Task: estimate the transition-state theory on r²SCAN+rVV10 (no better than guessing on published processes) result for the initial uptake of tricarbonyl(trimethylenemethane)ruthenium after the inhibitor acetylacetone (enol) (100 Pa; a layer with a one-molecule gap in each cell wherever it stays) on pristine W(110) compared to a-SiO2 with a surface OH density of 4.1 per nm² (precursor at 10 Pa) (remark: this method missed its lab check on sticking probabilities; first steps on ideal surfaces, not a film's selectivity; one patch of a glass that a learned potential made; the limits are for a further step that takes 1 s or no time; the reference surface relaxed to a lower form; the slab has a lower form; this approach missed its lab check on selectivity; uptake on W(110) may be too high).
Answer: lower estimate of log10 of the relative uptake rate, W(110) vs. SiO2, at T = 250 °C 7.3, lower estimate of log10 of the relative uptake rate, W(110) vs. SiO2, at T = 350 °C 7.0, upper limit of log10(R_W(110)/R_SiO2) for uptake at 250 °C 8.8 and upper limit of log10(R_W(110)/R_SiO2) for uptake at 350 °C 10.3